Computed values

Compound	Symmetry	Case	experiment	Method	Remark	Result
AgGaS2 (AGS)	P3m1	+1.5% strain applied along the [11-20] axis	unstrained AgGaS2 (I-42d): band gap 2.56 eV	HSE06	-	computed band-gap energy 1.68 eV
Co4AsP3S4	Cm	-	-	PBEsol	-	ΔHf -0.66 eV/atom
IrSi (iridium monosilicide)	Pm-3m	-	IrSi (Pnma): density 13.065 g/cm³ (X-ray)	r²SCAN	-	ρ 13.75 g/cm^3; avg. NN distance rNN 2.585 Å; lattice constant a 2.985 Å; mean distance between the iridium site and the 8 closest atoms 2.585 Å
Cd3Mg3S2Se4	P3m1	-3% strain along the [11-20] axis, no transverse cell relaxation	-	mTASK	-	computed band-gap energy 3.09 eV
CaZrN2	P4/nmm	-	-	AM05	-	computed minimum direct band gap 1.397 eV
Pb6SSe4Te	P3m1	+1.2% biaxial strain in the (0001) plane	-	GFN1-xTB (tight binding)	-	strain energy per atom 1.736 meV atom⁻¹; mean in-plane normal stress in the tension-positive convention 0.883 GPa
Al2NP	Cm	-	-	PBEsol	-	ΔHf -0.85 eV/atom
NaSrRhF6	P312	under biaxial strain of +0.8% in the (0001) plane	-	PBEsol	-	computed minimum direct band gap 2.050 eV
C2H6Zn	P21/c	at 0.5 GPa	-	LDA	-	average electron effective mass 0.67 m₀
SrTi2HfO6	P4/mmm	pressurized to 2 GPa	-	r²SCAN	-	mean atomic volume 11.4 Å³ per atom
MgSiN2 (magnesium silicon nitride)	Cm	at the lattice parameters of MgGeN2	-	r²SCAN	doubtful	orientationally averaged effective hole mass (harmonic average) 1.462 m₀
R-phase NiTi	P-3	sheared by +3.38% between the [0001] and [1-100] axes	unstrained NiTi (phase not stated): band gap 0 eV (metallic, no gap)	PBEsol	-	computed band-gap energy 0.00 eV
Cd7ZnSeTe7	R3m	-	-	PBEsol	-	computed band-gap energy 0.39 eV
BaCaSnO4	Cmc21	-	-	r²SCAN0	-	computed minimum direct band gap 5.655 eV
FeGa2Al6	P-62m	-	-	PBEsol	-	total magnetic moment per atom 0.04 Bohr magnetons per atom
Pd2S3	R-3m	-	-	r²SCAN+rVV10	-	ΔHf -0.30 eV/atom